DFT results

| Crystal | Space group | Case | Method | Remark | Result |
|---|---|---|---|---|---|
| a-InGaZnO (In:Ga:Zn = 2:1:1) | - | O atom (bonded to 1 In, 1 Ga and 1 Zn at 1.90 to 2.05 Å), melt-quench model no. 3, without defects | HSE06 on r²SCAN geometries | such values missed their lab check; a learned potential made the glass | nuclear quadrupole coupling constant C_Q of ¹⁷O 5.94 MHz |
| a-InGaZnO (In:Ga:Zn = 1:3:6) | - | O atom (neighbours Ga at 1.82 Å (which has 4 O), Zn at 2.00 Å (5 O), In at 2.19 Å (5 O); 2.64 Å from the defect) at an O vacancy (charge +1; the missing O was bonded to 1 Ga and 2 Zn; nearest metals Zn at 1.7 Å, Ga at 1.7 Å, Zn at 2.3 Å, Zn at 2.6 Å and Ga at 3.3 Å) | LAK on r²SCAN geometries | a learned potential made the glass; this form is never the stable one in HSE06 | local s spin magnetization inside the PAW sphere 0.004 electrons; p-projected spin density integrated over the atomic PAW sphere 0.051 electrons |
| wurtzite AlN | - | Mg incorporated on the Al sublattice paired with Si incorporated on the Al sublattice, most stable configuration of each charge state | HSEsol | not checked against measurements | relaxation volume in charge state +1 with the Fermi level at the valence band maximum 1.6 Å^3; relaxation volume ΔV$_{rel}$ of the +1 charge state, Fermi energy at the conduction band edge 8.4 Å^3; dΔE_f/dε for (001) in-plane biaxial strain (positive in tension), q = +1, ε$_F$ = 0 at the VBM 3 meV/%; strain derivative of the defect formation energy for uniaxial stress along [100] (tensile strain positive), charge state +1, E$_F$ at the VBM, minimum over defect orientations -8 meV/%; maximum strain derivative of the defect formation energy over orientations, uniaxial tension along [100], charge state +1, Fermi level at the VBM 6 meV/% |
| Mo(cyclo[CCHCHCHCHCH])(C6H6) adsorbed on Mo/N-terminated β-Mo2N(001) | - | - | rev-vdW-DF2 | - | shortest bond between an Mo atom of the adsorbate and an Mo atom of the surface 2.42 Å; shortest C–Mo bond length between adsorbate and surface 2.22 Å; d$_{max}$(Mo-C) within the adsorbate 2.46 Å; max. C-C bond length (adsorbate) 1.51 Å |
| polar o-phase (Pca21) Hf$_{0.5}$Zr$_{0.5}$O$_2$ (001) film with 6 layers of metal ions and vacuum on both sides | - | polar axis c, Hf and Zr in alternate planes, 1×2 cell, with 2 × (OH⁻ added on the positive face and H⁺ added on the negative face), doped with 2 La for Hf and 1 O vacancy per 53 Å² cell, dopants in the middle layers | LDA on r²SCAN+rVV10 geometries | not checked against measurements; the doped film is only metastable; sensitive to the arrangement of H; its sign can depend on which middle layer the dopants took | change in vacuum-level offset upon doping (positive-polarization face minus negative-polarization face) -0.07 eV |
| wurtzite GaN | - | N-site vacancy paired with H in an interstitial position, charge +1, spin 1/2, about Cs symmetry, nucleus: Ga with 1 H at 1.79 Å and 3 N at 1.90 to 1.93 Å, 3.43 Å from the atom with the most spin | DD-PBE0 on HSE06 geometries | this charge is never the stable one; the isotropic part lacks core polarization | A$_{iso}$(⁶⁹Ga) 56.5 MHz; anisotropic part (A∥ − a$_{iso}$)/2 of the ⁶⁹Ga hyperfine interaction 6.06 MHz |
| bare Mo(110) | - | surface Mo atom (bonded to H and 10 Mo; level with the adsorbate-free surface's top heavy atom; one of 2 alike) beside reacted MeSH (split into CH3S (on Mo) and H (on Mo)), coverage 0.89 per nm² | r²SCAN ΔSCF on r²SCAN+rVV10 geometries | its lab check passed, but had no case like this; other products may be lower | binding energy E$_b$ of the molybdenum 3d5/2 level with respect to the Fermi energy after calibration to one experimental line 227.75 eV; Mo 3d5/2 relative binding energy (substrate line set to zero) -0.15 eV; initial-state Mo 3d5/2 chemical shift referenced to the substrate signal -0.01 eV; Mo 3d5/2 final-state shift vs. the substrate line -0.14 eV |
| dissociation AlH(Me-amd)* → AlH* + Me-amd* on the Ru(0001) surface | - | Me-amd: N,N'-dimethylacetamidinate | RPBE//rev-vdW-DF2 | - | activation energy from the adsorbed reactant 1.61 eV |
| InGaZnO$_4$ quenched into the amorphous state at 270 K ps⁻¹ | - | O atom (bonded to 2 Ga and 1 Zn at 1.82 to 1.99 Å), melt-quench model no. 4, without defects | LAK on r²SCAN geometries | such values missed their lab check; a learned potential made the glass | nuclear quadrupole coupling constant C_Q of ¹⁷O 5.16 MHz |
| charge-compensated La/Ga co-doped polar orthorhombic ZrO$_2$ (Pca2_1) with La on 3.12% and Ga on 3.12% of cation sites and vacancies on 1.56% of O sites | - | stress-free, one Zr$_{30}$LaGaO$_{63}$ SQS, monodomain, 1 = long axis, 3 = polarization direction with fluorite as the nonpolar reference | r2SCAN | not checked against measurements | piezoelectric tensor element e33 -1.55 C/m2; piezoelectric tensor element e31 -1.72 C/m2; piezoelectric tensor element e32 -1.99 C/m2; piezoelectric tensor element e15 -0.24 C/m2; piezoelectric tensor element e24 0.60 C/m2 |
| atomic Cl adsorbed on bare zinc-blende ZnS(110) | - | coverage of 0.82 nm⁻² | r²SCAN+rVV10 | this method missed its lab check; the gap nearly closes, so it's sensitive to the cell and method | adsorption energy E$_{ads}$ (negative = exothermic) -1.47 eV; E$_{ads}$ (vs. ½ Cl$_2$) -0.16 eV |
| interstitial H in amorphous Ga-Zn oxide (Ga:Zn = 1:2) | - | charge -1, with H bonded to Ga at 1.63 Å, Zn at 1.80 Å, and 2.31 Å from the nearest O | r2SCAN | a learned potential made the glass; this method's wavenumbers just missed their lab check | highest harmonic vibrational frequency of H 1655 cm^-1; Bader atomic charge of H -0.44 e |
| GaAs | F$\bar{4}$3m | substitutional Bi solute on the As site at a coherent (111) twin boundary, ortho-twin, in the 0 charge state | r²SCAN (VASP) | - | Bader charge of Bi at the site nearest the fault plane -0.3 e; closest bismuth–gallium contact at the position nearest the plane of the fault 2.640 Å; off-center displacement of Bi at the site closest to the fault plane 0.01 Å; Bader charge of Bi far from the fault -0.3 e; smallest bismuth–gallium separation well away from the fault 2.639 Å; off-center displacement of Bi far from the fault 0.00 Å |
| cubic In$_2$O$_3$ | - | N in an interstitial position, charge 0, spin 1/2, about C1 symmetry, nucleus: In with 6 O at 2.12 to 2.34 Å and 1 N at 2.13 Å, 2.13 Å from the atom with the most spin | DD-PBE0 on HSE06 geometries | the isotropic part lacks core polarization | isotropic hyperfine coupling constant a$_{iso}$ for ¹¹⁵In -83.8 MHz; ¹¹⁵In dipolar hyperfine coupling T (A∥ = A$_{iso}$ + 2T) -1.55 MHz |
| the reaction Sc(acac)2* + H* → Sc(acac)* + Hacac* on Al/Sc-terminated Al3Sc(111) | - | Hacac: acetylacetone (enol), acac: acetylacetonate | RPBE//rev-vdW-DF2 | this method puts whole depositions too far uphill | reaction energy at infinite separation of the adsorbed species 0.90 eV |
| reaction cyclo[CH(Si)CHCHCHCH]* → (Cp)* + Si* on Si-terminated IrSi(011) (axes b < a < c) | - | - | harmonic transition-state theory on optB88-vdW//rev-vdW-DF2 | the same calculation in rev-vdW-DF2 missed its lab check on barriers | log10(k$_f$/s⁻¹) at 200 °C 7.3; log10(k$_f$/s⁻¹) at 300 °C 8.4; log10(k$_f$/s⁻¹) at 400 °C 9.2; log10(k$_{rev}$/s⁻¹) at 300 °C, per site at unit coverages 8.9 |
| gaseous CCl2BrI | - | name: bromodichloroiodomethane | r²SCAN-D4//ωB97X-D3(BJ) | not checked against measurements | EA_vert 1.06 eV; EA (adiabatic) 2.08 eV; vertical detachment energy (VDE) of the anion 2.76 eV |
| free-standing cubic (P$\bar{4}$3m) HfO$_2$(111) slab with 5 cation layers | - | with 2 adsorbed H$_2$O per face in a 44 Å² surface unit cell | one-shot HSE06 on r²SCAN+rVV10 orbitals and geometries | not checked against measurements | polymorph energy of the bulk from which the slab was cut, measured from the monoclinic (P21/c) bulk 184.8 meV per cation |
| diamond cubic Si | Fd-3m | Be on Si's site, in its lowest form at each charge | r2SCAN | - | lowest eigenvalue of the elastic dipole tensor in charge state -1, with the Fermi level at the VBM (positive for lattice expansion) -8.9 eV; intermediate principal double-force moment of the defect (elastic dipole, positive = expansive), charge -1, Fermi level at the top of the valence band -1.7 eV; largest principal value of the elastic dipole tensor in charge state -1 with the Fermi level at the VBM (positive for lattice expansion) -1.7 eV |
| half-Heusler MgNiBi | F$\bar{4}$3m | - | r²SCAN + spin-orbit coupling | not checked against measurements | resistivity–mean free path product, constant-λ approximation 12.7 ×10⁻¹⁶ Ω m² |
| zinc-blende AlP | F-43m | interstitial Mo | r2SCAN | the spin is unsure; a lower state may be missing | number of unpaired spins in charge state +3 3; number of unpaired spins in charge state +2 2; number of unpaired spins in charge state +1 1; number of unpaired spins in charge state 0 0.0; μ_Mo in the PAW sphere at defect charge state q = +3 2.06 Bohr magnetons; μ_Mo in the PAW sphere at defect charge state q = +2 1.37 Bohr magnetons |
| Al$_7$BN$_8$ | Cm | Sb incorporated on the Al sublattice, ordered alloy, Wyckoff position 4b, coordinated by 4 N at an average distance of 1.90 Å | r2SCAN | - | number of unpaired spins in charge state +2 0.0; number of unpaired spins in charge state +1 1; number of unpaired spins in charge state 0 0.0; number of unpaired spins in charge state -2 0.0; number of unpaired spins in charge state -3 1; μ_Sb in the PAW sphere at defect charge state q = +1 0.14 Bohr magnetons |
| tetragonal (P42/nmc) Hf$_{0.5}$Zr$_{0.5}$O$_2$:Al with Al at a cation-site fraction of 6.25% and compensating V_O at an O-site fraction of 1.56% | - | +1% biaxial strain relative to the polar phase's (111) plane, lowest-energy orientation for this phase, one Hf$_{15}$Zr$_{15}$Al$_2$O$_{63}$ SQS cell | PBEsol | the same calculation in r2SCAN+rVV10 missed its lab check; the tetragonal cell is distorted, and is tetragonal only on average | energy difference from the polar Pca2_1 film, E − E$_{film}$(Pca2_1) 16.4 meV per formula unit |
| gaseous GaMe(tBu) | - | name: (tert-butyl)(methyl)gallium | ωB97M-V without VV10//ωB97X-D3(BJ) | not checked against measurements | average static electronic dipole polarizability 15.8 Å^3 |